DFT results

According to PBEsol, trigonal Al₂B₆N₅P₃ (#156) (uniaxial [11̄00] strain of +1%) has a power reflection coefficient at 589 nm of 23.63 %, a 589 nm refractive index of 2.891, an extinction coefficient k at 589 nm of 0.042, a 193 nm refractive index of 3.059 and an extinction coefficient k at 193 nm of 1.538.